DFT results

Compound & Case & Functional & Remark & Energy of the +2/+1 transition level relative to the valence-band edge of SnO [eV] & Energy of the +2/0 transition level relative to the valence-band edge of SnO [eV] \\
\hline
near-interface oxygen vacancy in the a-Al2O3/SnO(001) stack & 2.6 Å from interface 2 in a-Al2O3, coordinated by 3 Al & r²SCAN+rVV10 & one site in one model; one charge is only metastable; a lower structure may be missing; the same calculation in HSE06 missed its lab check & 0.22 & -0.07 \\